First-principles data

Y3Sc3FeP2 in Amm2 was studied in LDA, where its ΔE_f equals -0.81 eV per atom. Within PW91, a (100) slab of tetragonal LaNi2Ge2 in I4/mmm (slab thickness = 8.3 Å) is found to have an electron work function of 3.71 eV. A (110) slab of tetragonal CoNi4Al5 in P4/m (slab thickness = 4.6 Å) was studied in PBE, where its E_surf equals 2.08 J/m^2. trigonal CdHgSe2 in P3m1 was studied in PBEsol, where its lattice parameter a equals 4.327 angstrom, its c equals 7.057 angstrom, its density equals 6.835 g/cc, its avg. NN distance r_NN equals 2.645 angstrom and its shortest interatomic distance d_min equals 2.640 angstrom. A (111) slab of L12 ZrIr3 in Pm-3m (slab thickness = 6.9 Å) was studied in PBE, where its E_surf equals 2.39 J/m^2. Within r²SCAN+rVV10, rammelsbergite (NiAs2) is found to have a density of states N(E) averaged over approximately E_F ± 0.2 eV of 0.354 states/eV per atom. Zinc substituting for thallium in rhombohedral TlIn in R-3m (1-in-16 replacement) was studied in PET-OMat-S (machine-learned potential), where its substitution energy E_sub equals 0.37 eV. Within HSE06@PBE, a (10-10) slab of hexagonal NaBaBi in P-62m (slab thickness = 22.3 Å) is found to have an E_vac − E_VBM of 2.99 eV. Within r2SCAN, a (100) slab of tetragonal SrLaBi in I4/mmm (slab thickness = 4.9 Å) (remark: doubtful: it includes the strain energy of another functional's geometry) is found to have an E_surf of 0.67 J/m^2. Neutral antisite ruthenium on the silicon sublattice in inverse Heusler Mn2RuSi (32 atoms per supercell, pure elements as reference) was studied in PBEsol (remark: doubtful), where its E_f equals 3.19 eV. Within PW91, a (101) slab of C16 Zr2Ni in I4/mcm (slab thickness = 10.2 Å) is found to have a density of states N(E) averaged over approximately E_F ± 0.2 eV of 1.199 states/eV per atom. Within PBEsol, Al3GaTe4 in I-42m is found to have a density of 5.285 g/cc, an avg. NN distance r_NN of 2.805 angstrom, a lattice parameter a of 7.966 angstrom, a c of 6.545 angstrom and an average distance from Al to its 4 nearest neighbors of 3.085 angstrom. A neutral Al vacancy in Mg2GaAl3O8 in R-3m (28-atom cell, from the pure elements) was studied in PBEsol, where its E_f equals 12.10 eV. Within PBE, Sn substituting for Al in fluorite-type PtAl2 in Fm-3m (1 in 16) is found to have a density of states N(E) averaged over approximately E_F ± 0.4 eV of 0.383 states/eV per atom. An ultrathin sheet of monoclinic WMoO6 in Pm (thickness 1 layer) was studied in LDA, where its computed band gap equals 1.14 eV. Within r²SCAN+D4, a (100) slab of orthorhombic Ag3Sb in Pmmn (slab thickness = 4.9 Å) is found to have a density of states N(E) averaged over approximately E_F ± 0.2 eV of 0.154 states/eV per atom. A sheet of GeSb2Se4 in R3m (1 layer) was studied in HSE06 (remark: doubtful), where its E_vac − E_VBM equals 5.00 eV. A neutral Xe interstitial in SnSi13 in R3 (42-atom cell) was studied in r2SCAN, where its largest host-atom relaxation distance equals 1.584 angstrom. Lithium substituting for sodium (site 1 of 2) in monoclinic Na3Ag2Cl5 in C2/m (1-in-9 replacement) was studied in PBE (remark: doubtful), where its substitution energy E_sub equals 0.11 eV. Within PET-OMAD-S (machine-learned potential), a (11-20) slab of trigonal InAl3P4 in P3m1 (slab thickness = 5.9 Å) is found to have an E_surf of 0.86 J/m^2. Within PBE, monoclinic MoReNi4 in C2/m is found to have a density of states N(E) averaged over approximately E_F ± 0.2 eV of 0.660 states/eV per atom. Within rVV10, an ultrathin sheet of trigonal ScGe2SbS5 in P3m1 (thickness 1 layer) (remark: doubtful) is found to have an E_vac − E_VBM of 6.66 eV. monoclinic HfTi3Si8 in C2 was studied in r2SCAN, where its density of states N(E) averaged over approximately E_F ± 0.4 eV equals 0.254 states/eV per atom. Selenium substituting for bromine (3-fold site) in rhombohedral Y2CdP2Br2 in R3m (25% Se-doped) was studied in LDA, where its computed E_gap (HOMO-LUMO) equals 0.000 eV. Within LDA, a neutral Ag vacancy (next to 8 Ag, 2 In and 2 Sn) in Ag9InSnSb in P4mm (24-atom cell) is found to have a density of states N(E) averaged over approximately E_F ± 0.4 eV of 0.336 states/eV per atom. Within PBE, oxygen substituting for nitrogen in rhombohedral ScGaN2 in R-3m (1-in-14 replacement) is found to have a lattice parameter a of 3.132 angstrom, a c of 15.07 angstrom, an average bond length at the dopant site (6 nearest neighbors) of 2.273 angstrom and a change in cell volume per atom of 0.174 %. The (11-20) surface of SnSiGe2 in R3m (6.2 Å film, hydrogen-capped) was studied in PBE+D3(BJ), where its E_vac − E_VBM equals 4.59 eV. Within PBEsol, an ultrathin sheet of MgFeClI3 is found to have a total magnetic moment per atom of 0.67 Bohr magnetons per atom. Within PBE, the (0001) surface of CoCu2 in P-3m1 (19.0 Å film) is found to have a total magnetic moment per atom of 0.53 Bohr magnetons per atom. Within PBE+D3(BJ), an ultrathin sheet of trigonal LaGaTe3 in P3m1 (thickness 1 layer) is found to have a cleavage energy of 0.47 J/m^2. The (11-20) surface of Hg4ZnTe5 in R3m (4.5 Å film) was studied in PBEsol, where its electron affinity equals 3.64 eV. Within PBE, L12 ScPt3 is found to have a lattice parameter a of 4.003 angstrom, a density of 16.31 g/cc, an avg. NN distance r_NN of 2.831 angstrom and a shortest interatomic distance d_min of 2.831 angstrom. Experimentally, it has a = 3.958 Å (ordered Cu3Au type).